formula	symmetry	system	functional	remark	result	expt.
NaTi$_{2}$O$_{4}$	Fd$\bar{3}$m	neutral V$_\text{Na}$, 28-atom supercell	DFT (LDA)	-	DOS within ~0.4 eV of E$_{F}$ 0.317 states/eV per atom	-
Cs2Al2P2S	C2/m	(010) surface, 9.9 Å film	DFT-HSE06	-	E$_{vac}$ − E$_{CBM}$ 1.74 eV	-
Ru4Ir5	I4/mmm	-	DFT-PBEsol	-	bulk modulus B$_{0}$ 371 GPa	-
Zr$_{2}$TiIr$_{2}$In$_{3}$	Amm2	Nb$_\text{Zr}$, on 1 of 6 sublattice sites	DFT-HSE06	-	DOS within ~0.4 eV of E$_{F}$ 0.319 states/eV per atom	-
Cs3CdBr5	I4/mcm	Ga substituting for Cd, 1 in 4	PBEsol+D3(BJ)	doubtful: it includes the strain energy of another functional's geometry	energy of substitution 1.01 eV	-
LaZnSi	P63/mmc	(11-20) surface, 8.3 Å film	BLYP	-	work function Φ 2.65 eV	-
ordered Ga$_{0.2}$Al$_{0.8}$As$_{0.4}$Sb$_{0.6}$	Cm	-	DFT-PBEsol	-	mean atomic volume 26.5 Å^3/atom	-
ordered Mg$_{0.8}$Zn$_{0.2}$Se	R3m	-	DFT-PBEsol	without LO-TO splitting	highest Γ-point phonon frequency 329 1/cm	-
ordered In$_{0.75}$Al$_{0.25}$P$_{0.5}$Sb$_{0.5}$	Amm2	S$_\text{P}$, 12.5% S substitution	DFT-HSE06	-	calculated largest energy gap near the Fermi level 0.358 eV; calculated energy of the lowest unoccupied state relative to the highest occupied state 0.000 eV	-
Ni$_{3}$CuAl$_{2}$	Cmmm	(100) face, film 5.2 angstroms in thickness	DFT-HSE06	-	calculated E$_{gap}$ 0.00 eV	-
ordered Sn$_{0.5}$Ge$_{0.25}$Si$_{0.25}$	Pm	(010) face, slab thickness 6.4 Å, H-passivated	DFT (LDA)	-	IP 4.98 eV	-
BaMgAsH	P4/nmm	(100) face, film 11.0 angstroms in thickness	DFT-HSE06	-	surface energy 0.78 J/m^2	-
Ba$_{2}$CaUO$_{6}$	P2$_{1}$/c	-	DFT-HSE06	-	mean atomic volume 16.3 Å^3/atom	-
wurtzite InP	P63mc	Ge substituting for P, 1 in 18	DFT-r2SCAN	-	unit-cell parameter a 4.171 angstrom; c 6.884 angstrom; average distance from the impurity site to the 4 nearest atoms 2.592 angstrom; ΔV$_{atom}$/V$_{atom}$ 0.646 %	-
TaNbVC$_{2}$	R3m	Si$_\text{C}$ (next to 3 Ta and 3 V), on 1 of 14 sublattice sites	DFT-PBEsol	-	DOS within ~0.4 eV of E$_{F}$ 0.427 states/eV per atom	-
ordered Ba$_{0.25}$Sr$_{0.75}$RhCoSn$_{2}$	I4mm	-	DFT-r2SCAN	-	calculated density 7.744 g/cm³; ⟨d$_{NN}$⟩ 2.751 angstrom; unit-cell parameter a 6.413 angstrom; c 20.82 angstrom; mean bond length at the Ba site for 18-fold coordination 3.523 angstrom; mean bond length at the Sr site for 18-fold coordination 3.500 angstrom	-
Sc5ZrRu6	Immm	(001) surface, 13.5 Å film	DFT-HSE06	-	work function Φ 4.00 eV	-
Zr$_{3}$Ti$_{3}$CoSeS	P$\bar{6}$	-	DFT-PBEsol	-	DOS within ~0.4 eV of E$_{F}$ 0.822 states/eV per atom; Voigt–Reuss–Hill shear modulus 81.44 GPa; isotropic Young's modulus in the Voigt–Reuss–Hill (VRH) scheme 206.8 GPa; maximum zone-centre phonon frequency ω$_{max}$ of the modelled cell 301.5 1/cm; energy relative to the composition-weighted average of Zr$_{3}$Ti$_{3}$CoSe$_{2}$ and Zr$_{3}$Ti$_{3}$CoS$_{2}$ in their P$\bar{6}$2m forms -0.134 meV atom⁻¹; VRH Poisson's ratio 0.270	-
LaRhBN	P4/nmm	(001) face, film 14.9 angstroms in thickness	DFT-r2SCAN	-	DOS within ~0.2 eV of E$_{F}$ 0.225 states/eV per atom	-
LaCo2Zn5	-	(010) film, about 7 Å thick (on the ordered crystal's own axes), with Cd for the outermost Zn	TM	-	DOS within ~0.2 eV of E$_{F}$ 0.635 states/eV per atom	-
CaAg$_{2}$SiSe$_{4}$	I222	-	DFT-HSE06	-	mean atomic volume 24.9 Å^3/atom	-
MnAgZn	P4/nmm	(110) surface, 3.9 Å film	r2SCAN+rVV10	-	work function Φ 4.55 eV	-
pyrite-type SnO2	Pa-3	-	DFT-HSE06	-	calculated largest energy gap near the Fermi level 2.569 eV; calculated energy of the lowest unoccupied state relative to the highest occupied state 2.569 eV	SnO2 (phase not stated): band gap 3.6 eV (macroscopic bulk)
AuAs$_{2}$F$_{12}$	P$\bar{1}$	Se$_\text{F}$ (site 5 of 6), on 1 of 24 sublattice sites	rVV10	-	DOS within ~0.4 eV of E$_{F}$ 0.153 states/eV per atom	-
Co3PdNi	R3m	Fe substituting for Co (next to 9 Co and 3 Ni), 16.7% Fe	rev-vdW-DF2	doubtful: differences from other cells or methods may come from unequal k-meshes, smearings or other settings	total magnetic moment per cell 12.7 μB	-
PbFe$_{2}$HfO$_{6}$	Pmn2$_{1}$	(010) face, film 11.1 angstroms in thickness	DFT-r2SCAN	not the ground state	maximum atom-resolved spin moment 4.037 μB	-
L12 Pt$_{3}$Sn	-	Li$_\text{Sn}$, on 1 of 8 sublattice sites	HSEsol	-	DOS within ~0.4 eV of E$_{F}$ 0.353 states/eV per atom	-
Ca$_{2}$PtPd$_{3}$Si$_{4}$	C222	Bi$_\text{Si}$ (site 3 of 3), on 1 of 12 sublattice sites	DFT-HSE06	-	DOS within ~0.4 eV of E$_{F}$ 0.328 states/eV per atom	-
CrPt$_{2}$Al	P4/mmm	-	PBEsol+DMFT	-	largest lasting magnetic moment of any d shell in the paramagnetic regime 3.880 μB; largest instantaneous d-shell magnetic moment 4.037 μB	-
ScIrAl2	Cmcm	(001) surface, 3.5 Å film	DFT (LDA)	-	work function Φ 3.58 eV	-
MgCo$_{2}$P$_{2}$	I4/mmm	Ca$_\text{Mg}$, on 1 of 5 sublattice sites	PET-OMat-S (machine-learned potential)	-	energy of substitution -1.19 eV	-
SrCa2As2	P-3m1	Lu substituting for Ca, 1 in 12	DFT-r2SCAN	-	energy of substitution 0.83 eV	-